{"compound": "C6H8B2Te4", "space_group": "P-1, #2", "system": "at 1 GPa", "method": "rVV10", "conduction-band effective mass [mₑ]": 0.89}
{"compound": "Li8SnPbO8", "space_group": "Amm2", "method": "DFT (PBEsol)", "conduction-band effective mass [mₑ]": 0.53}
{"compound": "Sb2S3", "space_group": "R-3c, #167", "method": "r2SCAN meta-GGA", "conduction-band effective mass [mₑ]": 0.29}
{"compound": "scandium tin oxide Sc2Sn2O7", "space_group": "C2/m, #12", "method": "LAK", "conduction-band effective mass [mₑ]": 0.47}
{"compound": "Na3CrH6", "space_group": "C2/m", "system": "-1% biaxial strain in the (001) plane", "method": "DFT-LDA", "conduction-band effective mass [mₑ]": 0.91}
{"compound": "C38H40Cl6N6O2S2", "space_group": "P-1, #2", "system": "at 0.5 GPa", "method": "r2SCAN+D3(BJ)", "remark": "doubtful", "conduction-band effective mass [mₑ]": 0.98}
{"compound": "gallium aluminum nitride Ga7AlN8", "space_group": "Cm, #8", "system": "at 2 GPa", "method": "r2SCAN meta-GGA", "conduction-band effective mass [mₑ]": 0.20}
{"compound": "CsB3S5", "space_group": "P1", "system": "+3% uniaxial strain along [100]", "method": "r2SCAN meta-GGA", "conduction-band effective mass [mₑ]": 1.16}
{"compound": "magnesium tin zinc oxide Mg3Sn2ZnO6", "space_group": "P4mm, #99", "method": "r2SCAN meta-GGA", "conduction-band effective mass [mₑ]": 0.37}
{"compound": "strontium indium sulfide SrIn2S4", "space_group": "I422, #97", "method": "DFT-LDA", "conduction-band effective mass [mₑ]": 0.25}
{"compound": "C11H15AuCl2N2O2", "space_group": "P1, #1", "method": "r2SCAN+D3(BJ)", "remark": "doubtful", "conduction-band effective mass [mₑ]": 4.42}
{"compound": "C10H10At2N2Pd", "space_group": "C2/m, #12", "method": "rVV10", "remark": "doubtful", "conduction-band effective mass [mₑ]": 0.37}
{"compound": "indium aluminum phosphide In2Al3P5", "space_group": "R3m, #160", "system": "biaxially strained by +1.5% in the (10-10) plane", "method": "r2SCAN meta-GGA", "conduction-band effective mass [mₑ]": 0.37}
{"compound": "Ga4Se3S", "space_group": "P6_3mc, #186", "system": "at 3 GPa", "method": "r2SCAN+D3(BJ)", "conduction-band effective mass [mₑ]": 0.37}
{"compound": "orthorhombic ZnSiN2", "space_group": "Pna21", "system": "+4.5% shear strain between [001] and [100]", "method": "HSE06 hybrid DFT", "conduction-band effective mass [mₑ]": 0.35}
{"compound": "La3Ta2N5O2", "space_group": "I4/mmm, #139", "method": "DFT (PBEsol)", "conduction-band effective mass [mₑ]": 0.13}